optB88-vdW//r2SCAN+rVV10 gives tricarbonyl(2,3-dimethylbutadiene)ruthenium adsorbed on a full inhibitor layer of trimethoxy(propyl)silane (bound by Si(nPr)(OMe)3 → SiC5H13O2* + CH3O*; 1.7 per nm²), less one molecule per cell, on clean TiN(100) surface (supercell area of 1.78 nm²) (remark: not checked against measurements) an adsorption energy of the intact molecule, negative when bound of -1.58 eV. r2SCAN+rVV10 gives bis(ethylcyclopentadienyl)ruthenium adsorbed on a full inhibitor layer of dichlorodimethylsilane (bound by SiMe2Cl2 + H* → SiC2H6Cl* + HCl; 2.6 per nm²), less one molecule per cell, on amorphous Si3N4 film surface with NH2 and NH site densities of 4.3 and 4.3 nm⁻², respectively (supercell area of 1.16 nm²) (remark: not checked against measurements; one patch of a glass that a learned potential made; the slab has a lower form) an adsorption energy of the intact molecule, negative when bound of -0.93 eV. rev-vdW-DF2//r2SCAN+rVV10 gives (ethylcyclopentadienyl)(pyrrolyl)ruthenium adsorbed on a full inhibitor layer of acetic acid (bound by AcOH + OH* → C2H3O2* + H2O; 3.4 per nm²) on amorphous SiO2 surface with an OH density of 4.1 nm⁻² (supercell area of 1.45 nm²) (remark: not checked against measurements; one patch of a glass that a learned potential made; the slab has a lower form) an adsorption energy of the intact molecule, negative when bound of -0.63 eV. optB88-vdW//r2SCAN+rVV10 predicts that MoCl5 adsorbed on a full inhibitor layer of aniline (bound by aniline + OH* → C6H6N* + H2O; 2.7 per nm²) on amorphous TiO2 with 4.1 OH per nm² (1.46 nm² cell) (remark: not checked against measurements; includes a rearrangement of the surface; its electronic state is in doubt; one patch of a glass that a learned potential made) has an adsorption energy of the intact molecule, negative when bound of -1.55 eV. r2SCAN+rVV10 gives tetrakis(ethylmethylamido)hafnium adsorbed on a full inhibitor layer of ethanol (bound by EtOH → C2H5O* + ½ H2; 6.7 per nm²) on bare (110) face of tungsten (supercell area of 1.48 nm²) (remark: not checked against measurements) an adsorption energy of the intact molecule, negative when bound of -0.81 eV. rev-vdW-DF2//r2SCAN+rVV10 gives isopropoxodimethylaluminium adsorbed on a full inhibitor layer of (dimethylamino)trimethylsilane (bound by SiMe3(NMe2) → SiC5H14N* + ½ H2; 1.9 per nm²), less one molecule per cell, on bare (0001) face of ruthenium (supercell area of 1.57 nm²) (remark: not checked against measurements) an adsorption energy of the intact molecule, negative when bound of -1.84 eV. optB88-vdW//r2SCAN+rVV10 gives MoCl5 adsorbed on a full inhibitor layer of benzenethiol (bound by PhSH + OH* → C6H5S* + H2O; 2.7 per nm²), less one molecule per cell, on amorphous Al2O3 surface with an OH density of 7.2 nm⁻² (supercell area of 1.11 nm²) (remark: not checked against measurements; one patch of a glass that a learned potential made; the slab has a lower form) an adsorption energy of the intact molecule, negative when bound of -1.83 eV. optB88-vdW//r2SCAN+rVV10 gives (cyclopentadienyl)tris(dimethylamido)hafnium adsorbed on a full inhibitor layer of hexafluoroacetylacetone (enol) (bound by Hhfac + OH* → C5HO2F6* + H2O; 2.5 per nm²) on amorphous HfO2 surface with an OH density of 6.7 nm⁻² (supercell area of 1.19 nm²) (remark: not checked against measurements; one patch of a glass that a learned potential made) an adsorption energy of the intact molecule, negative when bound of -0.98 eV. rev-vdW-DF2//r2SCAN+rVV10 predicts that dicarbonyl(methylcyclopentadienyl)(nitrosyl)molybdenum adsorbed on a full inhibitor layer of (dimethylamino)trimethylsilane (bound by SiMe3(NMe2) → SiC5H14N* + ½ H2; 2.0 per nm²) on bare (110) face of molybdenum (supercell area of 1.54 nm²) (remark: not checked against measurements; it binds more strongly between the inhibitors) has an adsorption energy of the intact molecule, negative when bound of -0.43 eV. optB88-vdW//r2SCAN+rVV10 gives Hf(NO3)4 adsorbed on a full inhibitor layer of butanethiol (bound by BuSH → C4H9S* + ½ H2; 6.1 per nm²), less one molecule per cell, on bare (111) face of copper (supercell area of 1.48 nm²) (remark: not checked against measurements; the adsorbed precursor is ionized, so this holds only at about one per cell) an adsorption energy of the intact molecule, negative when bound of -1.23 eV. HSE06-D3(BJ)//r2SCAN+rVV10 predicts that tetrakis(ethylmethylamido)hafnium adsorbed on AlN(0001) with 0.75 ML NH2 + 0.25 ML NH3 on the surface Al atoms (supercell area of 1.00 nm²) (remark: not checked against measurements; crowded by its periodic images; the polar slab has an unscreened field) has an adsorption energy of the intact molecule, negative when bound of -1.04 eV.